clean Ru(0001) compared with amorphous TiO2 with an OH density of 4.1 nm⁻², initial uptake of (2,4-dimethylpentadienyl)(ethylcyclopentadienyl)ruthenium with no inhibitor, precursor partial pressure 10 Pa; transition-state theory on optB88-vdW//r2SCAN+rVV10 (no better than guessing on published processes) (remark: r2SCAN+rVV10 missed its lab check on sticking probabilities; first steps on ideal surfaces, not a film's selectivity; one patch of a glass that a learned potential made; the limits are for a further step that takes 1 s or no time; this approach missed its lab check on selectivity; uptake on Ru(0001) may be too high; uptake on TiO2 may be too low); minimum log10 ratio of the uptake rate on Ru(0001) to that on TiO2 at 250 °C: 0.0; upper bound of log_10(r_Ru(0001)/r_TiO2), r = uptake rate, at 250 °C: 2.3